r²SCAN on HSE06 geometries gives Mo on Si's site in diamond cubic Si (Fd-3m) (charge -1, spin 1/2, about D2d symmetry, nucleus: Si with 3 Si at 2.35 to 2.36 Å and 1 Mo at 2.41 Å, 2.41 Å from the atom with the most spin, mean of 4 alike) a net spin on the atom (in its Voronoi cell) of 0.002 electrons.
r²SCAN on HSE06 geometries predicts that F_O–F_O in monoclinic hafnium oxide (P2_1/c) (charge -1, spin 1/2, on the O site with 3 Hf at a mean 2.08 Å and the O site with 3 Hf at a mean 2.08 Å, about C1 symmetry, nucleus: F with 3 Hf at 2.23 to 2.33 Å, 1 F at 2.28 Å and 2 O at 2.53 to 2.54 Å, part of the defect, 2.23 Å from the atom with the most spin) has a net spin on the atom (in its Voronoi cell) of 0.017 electrons.
DD-PBE0 on HSE06 geometries gives C_i–Al_Si in 4H-silicon carbide (4H polytype, charge 0, spin 1/2, on the quasi-cubic site of Si, about Cs symmetry, nucleus: Si with 4 C at 1.80 to 1.86 Å, 1.8 Å from the atom with the most spin, mean of 2 alike) a net spin on the atom (in its Voronoi cell) of 0.052 electrons.
r²SCAN on HSE06 geometries gives Mg_Si–B_Si in alpha-quartz silica (charge 0, spin 1/2, about C1 symmetry, nucleus: Si with 4 O at 1.59 to 1.72 Å, 2.43 Å from the atom with the most spin) a net spin on the atom (in its Voronoi cell) of 0.002 electrons.
DD-PBE0 on HSE06 geometries predicts that v_N–P_Si in β-silicon nitride (charge +1, spin 1/2, on the N site with 3 Si at a mean 1.74 Å, about C1 symmetry, nucleus: Si with 3 N at 1.72 to 1.75 Å, 3.1 Å from the atom with the most spin) (remark: this charge is never the stable one) has a net spin on the atom (in its Voronoi cell) of 0.142 electrons.
r²SCAN on HSE06 geometries gives v_Ge in zincblende Si0.5Ge0.5 (an ordered alloy, charge -1, spin 1/2, about Cs symmetry, nucleus: Ge with 4 Si at 2.40 to 2.42 Å, 6.26 Å from the atom with the most spin) (remark: a lower, rearranged state exists; the state is in doubt; the ground state is unsure) a net spin on the atom (in its Voronoi cell) of 0.015 electrons.